Simulation summary

compound & space group & case & method & remark & work function Φ [eV] \\
\hline
BiRuAs & P2$_1$/c, #14 & (001) face, 9.0 Å slab & rev-vdW-DF2 & - & 4.73 \\
chromium phosphide & I4$_1$md, #109 & (100) face, 10.5 Å slab & DFT (LDA) & doubtful & 4.61 \\
Pt$_7$ZrSi$_2$ & I4/mmm, #139 & (100) face, 7.9 Å slab & DFT-HSE06 & - & 4.92 \\
Zn$_2$CoSc$_3$ & P4/mmm, #123 & (110) face, 6.8 Å slab & BEEF-vdW & - & 3.83 \\
CaAu2Al & R-3m & (11-20) surface, 4.5 Å film & r2SCAN+D3(BJ)-ATM & - & 3.03 \\
Sn$_2$V & P6$_2$22, #180 & (0001) face, 9.7 Å slab & DFT-HSE06 & doubtful & 4.16 \\
Ta4Nb5Rh & P4/mmm & (101) surface, 9.6 Å film & DFT-PBEsol & - & 3.73 \\
BiInO$_4$ & Cmmm, #65 & (100) face, 10.2 Å slab & WC & - & 7.17 \\
SnVS$_2$Se$_2$ & P2/m, #10 & 2D sheet, 1L & MS0 & - & 5.69 \\
Cu$_4$ZrMg$_3$ & R$\bar{3}$m, #166 & (10$\bar{1}$0) face, 6.4 Å slab & HISS & - & 3.55 \\
Cu$_4$Pt$_3$ & R3m, #160 & (11$\bar{2}$0) face, 5.3 Å slab & DFT-r2SCAN & - & 4.91 \\
platinum(II,IV) oxide & Pm$\bar{3}$n, #223 & (111) face, 8.1 Å slab & DFT (LDA) & - & 5.80 \\